Calculated properties

Compound & Symmetry & System & Theory & Result \\
\hline
CaGe4O9 & P321 & neutral O vacancy & r2SCAN & net moment change per monovacancy (ΔM_vac) 0.00 μ_B \\
orthorhombic La2O5Ti & - & (010) surface plane & r2SCAN & surface energy per unit area 0.84 J/m² \\